{"compound": "AgPtTeO6", "space_group": "C2/c", "system": "(001) surface, ending in half a plane of Ag over 3 O, from the bulk band edges", "method": "HSE06", "electron affinity [eV]": 5.76}
{"compound": "CrGa4 intermetallic", "space_group": "Im-3m", "method": "r²SCAN", "volume [Å³/atom]": 17.6}
{"compound": "VCa2O4Cl", "space_group": "Pbcm", "system": "N on the O site (N_O), site multiplicity 8, Wyckoff letter e, coordinates 0.46 0.23 0.62", "method": "DD-RSH-CAM", "remark": "further charges may be stable", "transition level above valence band (0/-1) [eV]": 2.91, "transition level below conduction band (0/-1) [eV]": 3.89}
{"compound": "gadolinium oxide GdO2", "space_group": "C2/m", "method": "r²SCAN", "energy above hull [meV/atom]": 0.0, "cohesive energy [eV/atom]": 6.36, "density [g/cm³]": 7.79}
{"compound": "La5ScZn4 intermetallic", "space_group": "P4/mmm", "method": "r²SCAN", "nearest neighbours (La–Zn) [Å]": 3.19, "nearest neighbours (La–Sc) [Å]": 3.50}
{"compound": "rutile germanium(IV) oxide", "space_group": "P4_2/mnm", "system": "Sb–vacancy defect pair (SbGe–VGe)", "method": "PBE0", "remark": "the host may rearrange around Sb_Ge–v_Ge(+1); v_Ge(0) can rearrange into a lower defect; the host may rearrange around v_Ge(0); v_Ge can rearrange into a lower defect", "binding energy (positive if they attract) (Sb_Ge(+1) + v_Ge(0) → Sb_Ge–v_Ge(+1)) [eV]": 0.67}
{"compound": "YSc2In3Se6", "space_group": "C2/m", "system": "(001) surface, ending in half a plane of In over 3 Se, from the bulk band edges", "method": "HSE06", "electron affinity [eV]": 2.97}
{"compound": "W2C (tungsten hemicarbide)", "space_group": "P-31m", "system": "dilute Sr on the W site (SrW)", "method": "r²SCAN", "heat of solution at saturation [eV]": 3.54, "change of volume [Å³ per solute atom]": 11.2}